Simulation summary

| crystal | functional | remark | result |
|---|---|---|---|
| crystalline Os3Nb on top of a-Al2O3 | r2SCAN | a learned potential made the glass | electrode work function (WF) after interface cleavage 4.565 eV; work per unit area to separate the interface without relaxation 2.278 J/m^2 |
| crystalline Al on top of a-Al2O3 | r2SCAN | a learned potential made the glass | electrode work function (WF) after interface cleavage 4.107 eV; work per unit area to separate the interface without relaxation 1.372 J/m^2 |
| largely disordered Pb3Ru on top of a-Al2O3, with 7 interfacial O atoms per nm² | r2SCAN | a learned potential made the glass | electrode work function (WF) after interface cleavage 4.088 eV |
| CrSi3 on top of a-Al2O3 | r2SCAN | a learned potential made the glass | electrode work function (WF) after interface cleavage 4.795 eV; work per unit area to separate the interface without relaxation 1.344 J/m^2 |
| largely disordered HfIr on top of a-Al2O3, with 7 interfacial O atoms per nm² | r2SCAN | a learned potential made the glass | electrode work function (WF) after interface cleavage 4.535 eV |
| crystalline IrTa on top of a-ZrO2, with 2 interfacial O atoms per nm² | r2SCAN | a learned potential made the glass | electrode work function (WF) after interface cleavage 4.769 eV; work per unit area to separate the interface without relaxation 3.728 J/m^2 |
| Ni3Ga on top of a-HfO2 | r2SCAN | a learned potential made the glass | electrode work function (WF) after interface cleavage 4.285 eV; work per unit area to separate the interface without relaxation 1.593 J/m^2 |
| crystalline Hf3W on amorphous ZrO2 with 2 O/nm² between them | r2SCAN | a learned potential made the glass | electrode work function (WF) after interface cleavage 3.463 eV; work per unit area to separate the interface without relaxation 3.868 J/m^2 |